Simulation summary

Within harmonic transition-state theory on RPBE//rev-vdW-DF2, the dissociation of adsorbed H2O into adsorbed OH and H on Al/Ni-terminated NiAl(110) with 10.7 preadsorbed O atoms per nm² (supercell area of 0.94 nm²) (remark: the surface itself rearranges; an adsorbed state may be short-lived; the barrier may be too high, as the path starts above the reactants' lowest state) is found to have a log10 of the reverse reaction rate per site in s⁻¹ at unit coverages and 300 °C of 1.9.
the gas-phase reaction Si(NMe2)3(NEt2) → SiH(NMe2)3 + EtN=CHMe was studied in r2SCAN-D4//PBE0-D3(BJ) (remark: not checked against measurements), where its ΔH_rxn at 298 K equals 139.7 kJ mol⁻¹.
The band of the bend of SiH bonded to three Si (2 modes per cell) at the reacting site after the step SiH4(g) → SiH3* + H* (at the two atoms of one dimer (bare Si and bare Si)) on pristine Si(001)(2×1) (2.4 nm² surface cell) was studied in r2SCAN+rVV10 (remark: the product may have lower forms), where its intensity-weighted harmonic frequency ΣI_iω_i/ΣI_i equals 618 1/cm and its harmonic frequency with H replaced by D equals 466 1/cm.
Within RPBE on rescaled rev-vdW-DF2 geometries, subsurface H interstitial at the Al-terminated Al3Ti(110) surface (most stable subsurface site within 2.15 Å of the surface, 1.4 H per nm²) (remark: the same calculation in rev-vdW-DF2 missed its lab check on pure metals) is found to have an absorption energy of H relative to ½ H2(g) (negative = exothermic) of 0.29 eV and an energy relative to the H adatom of 0.28 eV.